| compound | space group | method | V/N [Å^3/atom] |
|---|---|---|---|
| Bi3GaIn12 | P4/mmm, no. 123 | r2SCAN | 27.4 |
| BiSc8S4 | I4/m | r2SCAN | 20.9 |